DFT results

formula	symmetry	system	functional	remark	result
tetragonal BaAl2TiO6	P4/mmm, #123	-	LAK	-	calculated min. direct gap 1.057 eV
CaTlO3	Pm-3m	-	SCAN	-	E_form -1.25 eV atom⁻¹
trigonal TiCo2IrSi5	P3m1, #156	(0001) in-plane biaxial strain of -1%	HSE06	-	mean density of states in a window of roughly ±0.2 eV centred on EF 0.351 states/eV per atom
tetragonal Mg2Sc2Ti	I4/mmm, #139	-	PET-OMAD-S (machine-learned potential)	doubtful: it relaxed to a cell whose proportions differ from the given one's by over 8%	average volume per atom 21.5 Å³/atom